Calculated properties

Crystal & Case & Functional & Remark & C_Q(¹¹⁵In) [MHz] \\
\hline
InGaZnO$_4$ in the amorphous state & In atom (bonded to 6 O at 2.05 to 2.34 Å), defect-free, quenched sample 5 & HSE06 on r2SCAN geometries & such values missed their lab check, which had only other elements; a learned potential made the glass; the sign means little, as η is near 1 & -283 \\